Calculated properties

Within transition-state theory with Eckart tunneling on PW6B95-D3(BJ)//ωB97X-D3(BJ), the gas-phase silylation Al(CH3)2Cl + SiHCl3 → Al(SiCl3)(CH3)Cl + CH4 (remark: not checked against measurements) is found to have a log₁₀[k∞(100 °C)/(cm³ molec⁻¹ s⁻¹)] of -32.2, a log₁₀[k∞(200 °C)/(cm³ molec⁻¹ s⁻¹)] of -28.6, a log₁₀[k∞(300 °C)/(cm³ molec⁻¹ s⁻¹)] of -26.2 and a log₁₀[k∞(400 °C)/(cm³ molec⁻¹ s⁻¹)] of -24.5.